DFT results

Q: What does r2SCAN give for the 1L-WSe$_2$/amorphous Ta$_{0.7}$La$_{0.3}$O$_{2.2}$ interface (remark: a learned potential made the glass; this method failed its lab check)?
A: The mass density of the insulator is 7.265 g cm⁻³ and the electronic contribution to the insulator's dielectric constant is 4.108.

Q: What does r2SCAN give for the Ge/amorphous Zr$_{0.6}$Al$_{0.4}$O$_{1.8}$ interface (remark: a learned potential made the glass; this method failed its lab check)?
A: The mass density of the insulator is 4.509 g cm⁻³ and the electronic contribution to the insulator's dielectric constant is 3.832.

Task: estimate the r2SCAN result for a-ErO₀.₉₁N₀.₃₉ deposited on ML MoSe₂ (remark: a learned potential made the glass; this method failed its lab check).
Answer: mass density of the insulator 8.731 g cm⁻³ and electronic contribution to the insulator's dielectric constant 4.545

Task: estimate the r2SCAN result for the GaN/amorphous Si$_{0.9}$P$_{0.1}$O$_{2.05}$ interface (remark: a learned potential made the glass).
Answer: mass density of the insulator 2.261 g cm⁻³ and electronic contribution to the insulator's dielectric constant 2.149

Q: What does r2SCAN give for amorphous Ge0.6Al0.4O1.1N0.47 on Si (remark: a learned potential made the glass; this method failed its lab check)?
A: The mass density of the insulator is 3.638 g cm⁻³ and the electronic contribution to the insulator's dielectric constant is 3.116.

Task: estimate the r2SCAN result for the Ge/amorphous Si$_x$Zr$_{1-x}$O$_2$ (x = 0.7) interface (remark: a learned potential made the glass; this method failed its lab check).
Answer: mass density of the insulator 2.932 g cm⁻³ and electronic contribution to the insulator's dielectric constant 2.623

Task: estimate the r2SCAN result for amorphous Si0.9Hf0.1O2 on Si (remark: a learned potential made the glass; this method failed its lab check).
Answer: mass density of the insulator 2.778 g cm⁻³ and electronic contribution to the insulator's dielectric constant 2.253

Q: What does r2SCAN give for amorphous Ti0.6Zr0.4O2 on GaN (remark: a learned potential made the glass)?
A: The mass density of the insulator is 4.085 g cm⁻³ and the electronic contribution to the insulator's dielectric constant is 4.584.

Q: What does r2SCAN give for the GaN/amorphous Ga$_{0.8}$Sn$_{0.2}$O$_{1.6}$ interface (remark: a learned potential made the glass)?
A: The mass density of the insulator is 5.335 g cm⁻³ and the electronic contribution to the insulator's dielectric constant is 3.603.

Task: estimate the r2SCAN result for the GaAs/amorphous Ga$_{0.8}$Si$_{0.2}$O$_{1.16}$N$_{0.29}$ interface (remark: a learned potential made the glass; this method failed its lab check).
Answer: mass density of the insulator 4.208 g cm⁻³ and electronic contribution to the insulator's dielectric constant 3.296

Q: What does r2SCAN give for the 4H-SiC/amorphous Mg$_{0.8}$Ta$_{0.2}$O$_{1.3}$ interface (remark: a learned potential made the glass)?
A: The mass density of the insulator is 4.536 g cm⁻³ and the electronic contribution to the insulator's dielectric constant is 3.135.

Task: estimate the r2SCAN result for the 4H-SiC/amorphous Si$_{0.6}$B$_{0.4}$O$_{0.72}$N$_{0.72}$ interface (remark: a learned potential made the glass).
Answer: mass density of the insulator 2.276 g cm⁻³ and electronic contribution to the insulator's dielectric constant 2.760

Q: What does r2SCAN give for the 4H-SiC/amorphous Si$_{0.7}$P$_{0.3}$O$_{2.15}$ interface (remark: a learned potential made the glass)?
A: The mass density of the insulator is 2.165 g cm⁻³ and the electronic contribution to the insulator's dielectric constant is 2.098.

Q: What does r2SCAN give for the Si/amorphous Ta$_{0.7}$Al$_{0.3}$O$_{2.2}$ interface (remark: a learned potential made the glass; this method failed its lab check)?
A: The mass density of the insulator is 5.950 g cm⁻³ and the electronic contribution to the insulator's dielectric constant is 3.362.

Q: What does r2SCAN give for the GaAs/amorphous ScTaO$_4$ interface (remark: a learned potential made the glass; this method failed its lab check)?
A: The mass density of the insulator is 5.611 g cm⁻³ and the electronic contribution to the insulator's dielectric constant is 3.879.

Q: What does r2SCAN give for the GaN/amorphous Zr$_x$Si$_{1-x}$O$_2$ (x = 0.7) interface (remark: a learned potential made the glass)?
A: The mass density of the insulator is 4.330 g cm⁻³ and the electronic contribution to the insulator's dielectric constant is 3.728.

Q: What does r2SCAN give for the GaN/amorphous La$_{0.6}$Si$_{0.4}$O$_{1.03}$N$_{0.44}$ interface (remark: a learned potential made the glass)?
A: The mass density of the insulator is 5.014 g cm⁻³ and the electronic contribution to the insulator's dielectric constant is 3.985.

Task: estimate the r2SCAN result for amorphous Ti0.6Al0.4O1.8 on monolayer MoS2 (remark: a learned potential made the glass; this method failed its lab check).
Answer: mass density of the insulator 3.137 g cm⁻³ and electronic contribution to the insulator's dielectric constant 3.793

Task: estimate the r2SCAN result for amorphous La1O1.29N0.14 on InGaAs2 (remark: a learned potential made the glass; this method failed its lab check).
Answer: mass density of the insulator 6.147 g cm⁻³ and electronic contribution to the insulator's dielectric constant 4.568

Q: What does r2SCAN give for the 3C-SiC/amorphous Al$_2$Zr$_2$O$_7$ interface (remark: a learned potential made the glass; this method failed its lab check)?
A: The mass density of the insulator is 4.207 g cm⁻³ and the electronic contribution to the insulator's dielectric constant is 3.596.

Q: What does r2SCAN give for the GaN/amorphous Hf$_{0.6}$Ho$_{0.4}$O$_{1.8}$ interface (remark: a learned potential made the glass)?
A: The mass density of the insulator is 8.766 g cm⁻³ and the electronic contribution to the insulator's dielectric constant is 3.937.

Q: What does r2SCAN give for the 4H-SiC/amorphous Ge$_{0.6}$Al$_{0.4}$O$_{1.8}$ interface (remark: a learned potential made the glass)?
A: The mass density of the insulator is 3.219 g cm⁻³ and the electronic contribution to the insulator's dielectric constant is 2.498.

Q: What does r2SCAN give for the 4H-SiC/amorphous Si$_{0.8}$Ga$_{0.2}$O$_{1.9}$ interface (remark: a learned potential made the glass)?
A: The mass density of the insulator is 2.540 g cm⁻³ and the electronic contribution to the insulator's dielectric constant is 2.227.

Task: estimate the r2SCAN result for amorphous InPrO3 on GaN (remark: a learned potential made the glass).
Answer: mass density of the insulator 6.467 g cm⁻³ and electronic contribution to the insulator's dielectric constant 4.159

Q: What does r2SCAN give for amorphous Hf0.6Zr0.4O2 on SiGe (remark: a learned potential made the glass; this method failed its lab check)?
A: The mass density of the insulator is 7.466 g cm⁻³ and the electronic contribution to the insulator's dielectric constant is 4.256.

Q: What does r2SCAN give for the 4H-SiC/amorphous Lu$_{0.6}$Y$_{0.4}$O$_{1.29}$N$_{0.14}$ interface (remark: a learned potential made the glass)?
A: The mass density of the insulator is 7.503 g cm⁻³ and the electronic contribution to the insulator's dielectric constant is 3.956.

Q: What does r2SCAN give for the Si/amorphous Si$_x$Zr$_{1-x}$O$_2$ (x = 0.7) interface (remark: a learned potential made the glass; this method failed its lab check)?
A: The mass density of the insulator is 2.932 g cm⁻³ and the electronic contribution to the insulator's dielectric constant is 2.623.

Q: What does r2SCAN give for the GaAs/amorphous Y$_{0.9}$Al$_{0.1}$O$_{1.5}$ interface (remark: a learned potential made the glass; this method failed its lab check)?
A: The mass density of the insulator is 4.790 g cm⁻³ and the electronic contribution to the insulator's dielectric constant is 3.676.

Q: What does r2SCAN give for the Ge/amorphous Be$_{0.5}$Si$_{0.5}$O$_{1.09}$N$_{0.27}$ interface (remark: a learned potential made the glass; this method failed its lab check)?
A: The mass density of the insulator is 2.366 g cm⁻³ and the electronic contribution to the insulator's dielectric constant is 2.595.

Q: What does r2SCAN give for the 4H-SiC/amorphous In$_{0.8}$Hf$_{0.2}$O$_{1.6}$ interface (remark: a learned potential made the glass)?
A: The mass density of the insulator is 7.111 g cm⁻³ and the electronic contribution to the insulator's dielectric constant is 4.251.

Q: What does r2SCAN give for the 4H-SiC/amorphous Zr$_{0.7}$Er$_{0.3}$O$_{1.85}$ interface (remark: a learned potential made the glass)?
A: The mass density of the insulator is 6.297 g cm⁻³ and the electronic contribution to the insulator's dielectric constant is 4.297.

Q: What does r2SCAN give for the 3C-SiC/amorphous Ho$_{0.9}$Ga$_{0.1}$O$_{1.5}$ interface (remark: a learned potential made the glass; this method failed its lab check)?
A: The mass density of the insulator is 8.226 g cm⁻³ and the electronic contribution to the insulator's dielectric constant is 3.767.